Computed values

Ga1 N1 [I432]
functional: r2SCAN
G-modulus: 47 GPa
modulus of elasticity: 125 GPa
experiment: Ga1 N1 (P63mc): Young's modulus = 295 GPa (nanoindentation); Ga1 N1 (hexagonal, P63mc): shear modulus = 121 GPa (Voigt average of measured single-crystal stiffnesses)

V5B6 [Cmmm]
functional: r2SCAN
G-modulus: 249 GPa
modulus of elasticity: 582 GPa